DFT results

crystal	space group	functional	calculated density [g/cc]	average nearest-neighbor distance [Å]	unit-cell edge length a [Å]	lattice parameter c [Å]	average nearest-neighbor distance at the 9-coordinate Ce site [Å]
SrCeAlO₄	I4mm	DFT (PBEsol)	6.208	2.055	3.717	12.34	2.555